Calculated properties

Task: estimate the B2GP-PLYP-D3(BJ)//ωB97X-D3(BJ) result for the electron-attachment-induced cleavage of vapor-phase GeHCl into neutral GeH and the atomic chlorine anion (remark: not checked against measurements).
Answer: thermodynamic threshold energy at 0 K 0.49 eV

Q: What does CCSD(T)//ωB97X-D3(BJ) give for the gas-phase reaction e + Ta(OH)2 → OH⁺ + Ta(OH) + 2e (remark: not checked against measurements; a ground state's spin is unsure; spin-contaminated)?
A: The thermodynamic threshold energy at 0 K is 18.74 eV.

Task: estimate the r2SCAN-D4//ωB97X-D3(BJ) result for the gas-phase ion-pair formation e⁻ + InMe2(NEt2) → InMe2⁻ + NEt2⁺ (rearranged) + e⁻ (remark: not checked against measurements).
Answer: thermodynamic threshold energy at 0 K 6.47 eV

Q: What does PBE0-D3(BJ)//ωB97X-D3(BJ) give for the gas-phase dissociative electron attachment e⁻ + SiH3(OtBu) → SiH2(OtBu)⁻ + H (remark: not checked against measurements)?
A: The thermodynamic threshold energy at 0 K is 2.56 eV.

Q: What does PBE0-D3(BJ)//ωB97X-D3(BJ) give for the gas-phase reaction e + NiCl(NH2) → NH2⁺ + NiCl + 2e (remark: not checked against measurements)?
A: The thermodynamic threshold energy at 0 K is 14.27 eV.

Task: estimate the CCSD(T)//ωB97X-D3(BJ) result for the gas-phase dissociative ionization e⁻ + BH2(NHtBu) → BH(NHtBu) + H⁺ + 2 e⁻ (remark: not checked against measurements).
Answer: thermodynamic threshold energy at 0 K 18.09 eV

Task: estimate the r2SCAN-D4//ωB97X-D3(BJ) result for the gas-phase dissociative electron attachment e⁻ + ZnCl(StBu) → Zn(StBu)⁻ + Cl (remark: not checked against measurements).
Answer: thermodynamic threshold energy at 0 K 2.92 eV

Task: estimate the ωB97M-V//ωB97X-D3(BJ) result for the electron-attachment-induced cleavage of vapor-phase TaO(NH2) into neutral Ta(NH2) and the atomic oxygen anion (remark: not checked against measurements; spin-contaminated).
Answer: thermodynamic threshold energy at 0 K 6.39 eV

Task: estimate the r2SCAN-D4//ωB97X-D3(BJ) result for the gas-phase dissociative electron attachment e⁻ + ZrEtCl2 → ZrCl2⁻ + C2H5 (remark: not checked against measurements).
Answer: thermodynamic threshold energy at 0 K 1.52 eV

Task: estimate the ωB97M-V//ωB97X-D3(BJ) result for the gas-phase ion-pair formation e⁻ + guan → (CH3)2NC(N)NCH(CH3)2⁺ (rearranged) + iPr⁻ + e⁻ (parent molecule: the neutral radical of the N,N'-diisopropyl-2-dimethylamidoguanidinato ligand) (remark: not checked against measurements).
Answer: thermodynamic threshold energy at 0 K 8.33 eV

Task: estimate the B2GP-PLYP-D3(BJ)//ωB97X-D3(BJ) result for the SiHBr2 + H⁺ + 2e⁻ channel in the electron ionization of gas-phase SiH2Br2 (remark: not checked against measurements).
Answer: thermodynamic threshold energy at 0 K 17.28 eV

Task: estimate the ωB97M-V//ωB97X-D3(BJ) result for the gas-phase dissociative ionization e⁻ + IrI4 → IrI3⁺ + I + 2 e⁻ (remark: not checked against measurements; includes a large, rough spin-orbit shift; a ground state's spin is unsure).
Answer: thermodynamic threshold energy at 0 K 10.07 eV